Calculated properties

| Crystal | Space group | Case | Method | Surface energy σ [J m-2] |
|---|---|---|---|---|
| (121)-oriented W2CoB2 surface | Immm, #71 | NM calculation | r²SCAN | 3.57 |
| (10-14)-oriented CaErTe2 surface | R-3m, #166 | - | r2SCAN+rVV10 | 0.55 |